* sinoite (disilicon dinitride oxide), O-site vacancy (V_O): r2SCAN with HSE06 band edges (remark: further charges may be stable) no-phonon line energy for electron trapping by the defect in charge state +2 5.07 eV, relaxation energy for electron capture in charge state +2 2.17 eV, mean phonon energy of the q → q − 1 electron-capture transition with q = +2 56 meV, lower bound on the HR factor for electron capture at charge +2 38.4, configuration-coordinate crossing-point barrier for electron capture by the +2 charge state 0.97 eV, peak emission energy E_em for electron capture at charge +2 (if radiative) 2.90 eV
* BaPdTe (101̄1) (No. 194), top layer a half-occupied layer of Ba, then Pd, from the bulk band edges: HSE06 valence band maximum below the vacuum level 2.42 eV
* Sn₀.₈₉₃Ge₀.₁₀₇S (No. 62), disordered solid solution: HSE06 computed energy gap including spin-orbit interaction 1.22 eV, computed smallest direct band-gap energy E_g,dir 1.57 eV, computed bowing constant of the band gap 0.13 eV
* ordered crystalline indium gallium zinc oxide (No. 10), Brᵢ diffusion, charge state +1: r²SCAN migration barrier height along [0 1 0] 1.26 eV, upper-bound migration energy E_m parallel to the (0 0 1) plane 1.48 eV, migration barrier ΔE_m in all three dimensions (upper limit) 2.96 eV